Calculated properties

SiO2(101) (α-cristobalite, single SiOH: 4.9 nm⁻²), surface O atom (bonded to 2 Si, and to Y of the adsorbate; 1.7 Å below the adsorbate-free surface's top heavy atom) beside the adsorbed product of the step Y-O-H* + HfCl4 → Y-O-HfCl3* + HCl (earlier: YCp3 binds at O-H and loses Cp as CpH, then H2O replaces the grafted group's Cp with OH, releasing CpH (twice)), coverage 0.61 per nm² by r²SCAN on r²SCAN+rVV10 geometries (remark: one OH had gained or lost an atom beforehand, which the equation doesn't show; the product may have lower forms) → ground-state q_Bader(O) -1.63 e, Bader charge of O with the core hole (hole charge included) -0.92 e